Simulation summary

Calculations on NbS [P-6m2] with DFT (r2SCAN) yield a N(E) within ~0.4 eV of E$_{F}$ of 0.590 states/eV per atom. With rVV10, we obtain for HfTe [#129] a N(E) within ~0.4 eV of E$_{F}$ of 0.718 states/eV per atom.